Calculated properties

Q: What does r2SCAN+SOC give for Au3BiTe4 [C2/m]?
A: The computed band gap is 0.00 eV.

Q: What does PET-OMat-S (machine-learned potential) give for La4O [Pm-3m] (-0.8% (110) biaxial strain)?
A: The energy relative to the unstrained cell is 0.997 meV/atom and the mean in-plane stress, positive in tension is -0.707 GPa.

Q: What does WC give for CdMg3S3Se [R3m]?
A: The computed smallest direct gap is 2.044 eV.

Task: estimate the r²SCAN result for Hf2Lu2O5Se2 [I4/mmm].
Answer: formation energy -3.24 eV/atom

Task: estimate the SCAN+rVV10 result for AsBi2Ca4SbZn2 [Cm].
Answer: computed smallest direct gap 0.387 eV

Q: What does GGA-PBEsol give for LiS3V [Cm]?
A: The lowest optical phonon at the zone centre (negative if imaginary) is 102.1 cm⁻¹.

Task: estimate the r²SCAN result for Sb2Zn [Immm].
Answer: density 6.919 g/cm³, mean distance to the nearest neighbour 2.845 Å, lattice constant a 4.148 Å, lattice constant b 5.908 Å, lattice constant c 12.10 Å and mean distance from the Zn site to its 8 nearest neighbours 3.143 Å

Task: estimate the SOGGA result for Ac2H4S2Sr [I4/mmm].
Answer: elastic constant C13 36.65 GPa, elastic constant C33 76.19 GPa, elastic constant C44 39.12 GPa, Poisson's ratio (Hill average) 0.234, longitudinal speed of sound in a polycrystal 4.343 km/s and transverse speed of sound in a polycrystal 2.560 km/s

Q: What does GGA-PBEsol give for LiCaCoH6 [F-43m]?
A: The Poisson's ratio (Hill average) is 0.243, the longitudinal speed of sound in a polycrystal is 6.050 km/s, the transverse speed of sound in a polycrystal is 3.525 km/s and the elastic Debye temperature is 575.1 K.

Q: What does PET-MAD-S 1.6 (machine-learned potential) give for TaW2 [Fd-3m]?
A: The formation energy is -0.02 eV/atom.

Task: estimate the GGA-PBEsol result for YHfPt4Si2 [P-6m2] (remark: without LO-TO splitting).
Answer: highest zone-center phonon 302 cm-1

Q: What does r²SCAN give for Ir4SSb4Se3 [R3]?
A: The lowest optical phonon at the zone centre (negative if imaginary) is 103.9 cm⁻¹.

Task: estimate the r²SCAN result for RuCoPbO6 [P312] (at 4 GPa).
Answer: density of states within about 0.2 eV of the Fermi level 0.347 states/eV per atom, spin polarisation near the Fermi level -12.14 % and largest spin moment on one atom 1.554 μB

Q: What does rMS-RPBEl give for Ti2WCu [P4/mmm]?
A: The density of states within about 0.2 eV of the Fermi level is 0.980 states/eV per atom and the mean Fermi velocity is 3.409 10⁵ m/s.

Task: estimate the GGA-PBEsol result for GeO6Se2 [P2_1/c] (+1% (100) biaxial strain, out-of-plane dimension fixed).
Answer: lowest optical phonon at the zone centre (negative if imaginary) 74.66 cm⁻¹, mean electronic relative permittivity 3.619 and long-wavelength refractive index (mean over directions) 1.902

Task: estimate the HSE result for Sr2SiS4 [P21/m].
Answer: lattice constant a 6.616 Å, lattice constant b 6.661 Å, lattice constant c 8.258 Å, density 3.183 g/cm³, mean distance to the nearest neighbour 2.367 Å and β of the conventional cell 108.1 °
In the lab, it shows a density of 3.23 g/cm³ (monoclinic, X-ray density).